Calculated properties

crystal & space group & system & theory & remark & result \\
\hline
SiGeO4 & Cc & +1.6% biaxial strain in the (001) plane & PBEsol+D3 & - & calculated lowest direct band-gap energy E$_{dir}$ 4.729 eV \\
Be$_2$CdZn$_2$Te$_5$ & I$\bar{4}$m2 & - & r2SCAN+D4 & - & softest optical mode frequency at q = 0 (negative if unstable) 33.44 1/cm; direction-averaged optical dielectric constant 7.442; orientationally averaged refractive index in the long-wavelength limit 2.728 \\
Sr$_3$OS$_2$ & P$\bar{3}$m1 & - & PBEsol & - & highest zone-center phonon frequency of the computed cell 329.8 1/cm \\
Ca$_2$RuZnO$_6$ & I4/m & at the lattice parameters of Sr$_2$RuZnO$_6$ & PBEsol & without LO-TO splitting & highest phonon wavenumber at q = 0 (without LO–TO splitting) 693 1/cm \\